Calculated properties

formula & symmetry & case & method & remark & result & lab value \\
\hline
TiCuIn & P6₃/mmc, #194 & - & r2SCAN & - & maximum local moment m_max 0.73 Bohr magnetons; magnetisation μ0M 0.00 T; absolute value of the spin polarization at EF 0.00 %; energy of the lowest non-ferromagnetic order relative to the ferromagnetic state -14 meV per magnetic atom & - \\
CuAu-type NaBi & - & - & Meep, on r²SCAN & - & polarization extinction ratio (PER) of the wire grid at 248 nm 14.4 dB; transmittance of the wire-grid polariser at a wavelength of 248 nm 39 % & - \\
Y₂HgTe & Cmcm, #63 & - & Eliashberg theory (on r²SCAN's linear response, with PBEsol's spin-orbit correction) & - & Sommerfeld constant from r2SCAN with any spin-orbit coupling correction included 8.57 mJ/(mol K²); anisotropic Eliashberg Tc with the r2SCAN functional (incl. SOC correction, if any) 0.7 K; electron-phonon mass enhancement parameter λ 0.49; superconducting critical temperature Tc (isotropic Migdal–Eliashberg, r2SCAN, with any spin–orbit coupling correction) 0.6 K; London magnetic penetration depth of the defect-free crystal (r2SCAN plus any SOC correction) 82 nm; intrinsic coherence length ξ0 (r²SCAN, SOC-corrected where applicable) 609 nm & - \\
CdIn2GeSb4 & I-42m & - & Boltzmann equation in r²SCAN+rVV10 & without scattering by electrons & lattice thermal conductivity anisotropy ratio κ_max/κ_min at 300 K (BTE, r2SCAN) 1.02; minimum over directions of the lattice thermal conductivity κl at 300 K from r2SCAN Boltzmann transport 6.65 W/m-K; mean κ_lat at T = 300 K obtained by solving the phonon Boltzmann equation with r2SCAN force constants 6.73 W/m-K; average κ_lat (r2SCAN+vdW, 300 K, grain size 20 nm) 1.49 W/m-K & - \\
Ba₅OS₄ & I4, #79 & - & HSE06 & - & computed Eg^dir 3.30 eV & - \\
Dy₂O₂(CO₃) & Cmcm, #63 & - & HSE06 & - & κL along a at 300 K (HSE06, BTE) 3.35 W/m-K; bb component of the lattice thermal conductivity tensor at 300 K (BTE with HSE06 force constants) 2.93 W/m-K; lattice thermal cond. κ_latt ∥ c (T = 300 K, HSE06, Boltzmann eq.) 3.25 W/m-K; MFP below which phonons contribute 50% of κ_lat at 300 K (HSE06, BTE) 16.5 nm; mean lattice contribution to the thermal conductivity at 300 K with all elements monoisotopic (Boltzmann equation, HSE06) 3.19 W/m-K; four-phonon scattering rate normalized to the total rate for heat-carrying phonons at 300 K (BTE at the HSE06 level) 16.8 % & - \\
Sc4TiN5 & C2/m & - & PBEsol & - & ρ(300 K) for 8 nm × 8 nm wire 35.9 μΩ-cm & - \\
Nb5Ge3C & P63/mcm & (11-21) surface & r2SCAN & - & surface energy γ 2.22 J/m2 & - \\
Co3Al2Si & P-3m1 & - & r2SCAN & - & bulk modulus 208 GPa & - \\
BaMgO₂ & P3₁21, #152 & - & r²SCAN0 & - & low-frequency dielectric constant 11.5 & - \\
Cu2ZnGeTeSe3 & Cm & - & r2SCAN & - & enthalpy of formation -0.37 eV atom⁻¹ & - \\
CrB & Cmcm, #63 & - & r2SCAN & - & enthalpy of formation -0.42 eV atom⁻¹ & formation enthalpy -75.3 kJ/mol (298.15 K) \\
CuSb & P63/mmc & - & phonons alone in r²SCAN, at 300 K & - & electron λ_mfp (300 K, r2SCAN) 7.4 nm & - \\
Na₄SnO₃ & Cc, #9 & - & r2SCAN & - & enthalpy of formation -1.54 eV atom⁻¹ & - \\
Th₂Hg₃Sn₃ & Pmmm, #47 & - & r2SCAN & - & shear elastic modulus 30 GPa; Young's modulus of elasticity 81 GPa & - \\
ZnAu2O4 & I41/amd & - & r²SCAN+U & - & enthalpy of formation -0.60 eV atom⁻¹ & - \\
Sb₂OSe₂ & C2/m, #12 & temperature: 300 & HSE06+D3 & - & BTE-calculated κ_latt in the direction of easiest heat flow at 300 K (DFT-HSE06) 4.64 W/m-K; mean lattice contribution to the thermal conductivity at 300 K with all elements monoisotopic (Boltzmann equation, HSE06) 2.31 W/m-K; four-phonon scattering rate normalized to the total rate for heat-carrying phonons at 300 K (BTE at the HSE06 level) 12.4 %; MFP below which phonons contribute 50% of κ_lat at 300 K (HSE06, BTE) 13.7 nm; κL along a at 300 K (HSE06, BTE) 1.09 W/m-K; bb component of the lattice thermal conductivity tensor at 300 K (BTE with HSE06 force constants) 4.64 W/m-K & - \\
MgSc₂S₃ & P3̄m1, #164 & - & r2SCAN & - & computed Eg 0.00 eV & - \\
Sr2Al2Si3 & C2/m & (111) surface & r2SCAN & - & surface energy γ 0.69 J/m2 & - \\
ZrTe₄ & P2₁/m, #11 & - & r2SCAN & - & bulk modulus 15 GPa & - \\
LaCdAl & C2/m, #12 & - & phonons alone in r²SCAN, at 300 K & - & electron MFP at 300 K (r²SCAN, incl. SOC correction if any) 6.3 nm; ρph(300 K) 59.14 μΩ-cm & - \\
CaCu₂S₂ & P3̄m1, #164 & - & strained cells' stresses (r²SCAN+rVV10) & - & longitudinal modulus used as AMSET input 138 GPa & - \\
Li₂SnSe₃ & Cc, #9 & - & r²SCAN+rVV10 & - & ρ 4.05 g/cm³; formation energy with respect to competing phases -7 meV per atom; cohesive energy of the solid 3.42 eV atom⁻¹ & Li2SnSe3 (monoclinic): density 4.078 g/cm³ (single crystal, calculated from X-ray cell) \\
Sb₄Te₃Se₃ & R3m, #160 & - & HSE06 & - & computed Eg 0.38 eV & Sb2Se1.5Te1.5 (alloy): optical gap 0.09 eV (optical properties) \\
Cd3Te2Se & Cc & temperature: 600, carriers: holes, doping: 19 & r²SCAN's bands with HSE06's correction to the gap (with spin-orbit coupling) & - & computed SOC-corrected band gap 1.26 eV & - \\
Sc₅Ga₂Bi₂ & Cmce, #64 & - & r²SCAN+rVV10 & - & ρ 6.35 g/cm³; formation energy with respect to competing phases -39 meV per atom; cohesive energy of the solid 4.37 eV atom⁻¹; total DOS at the Fermi energy 0.36 per eV per atom & - \\
SrSn3S4 & R-3m & - & DD-r²SCANH with spin-orbit coupling & - & energy by which the lowest direct gap exceeds the band gap with the DD-r2SCANH functional 0.00 eV & - \\
BaZr(BO₃)₂ & R3̄c, #167 & - & r2SCAN & - & net magnetization 0.00 Bohr magnetons per atom & - \\
Y₄Ga₂O & I4/mmm, #139 & - & r2SCAN & - & ρ 5.26 g/cm³; formation energy with respect to competing phases 69 meV per atom; cohesive energy of the solid 4.89 eV atom⁻¹; total DOS at the Fermi energy 0.25 per eV per atom & - \\
SrGa₂Te₄ & Cccm, #66 & - & r²SCAN+rVV10 & - & bulk modulus 28 GPa & - \\
Ti3Nb2Mo & P21/m & - & r2SCAN & - & current spin polarisation (positive for majority spin) 0.00 %; ωp,min over all directions 3.13 eV; ħω_p (largest principal component) 4.14 eV; resistivity–mean free path product 12.4 10⁻¹⁶ Ω m²; ρ0λ along the optimal transport axis 9.4 10⁻¹⁶ Ω m²; ρλ along the worst axis 16.0 10⁻¹⁶ Ω m² & - \\
Ti₄GeN₃ & P6₃/mmc, #194 & - & r2SCAN & - & resistivity–mean free path product 12.0 10⁻¹⁶ Ω m²; ρ0λ along the optimal transport axis 11.2 10⁻¹⁶ Ω m²; ρλ along the worst axis 14.0 10⁻¹⁶ Ω m²; current spin polarisation (positive for majority spin) 0.00 % & - \\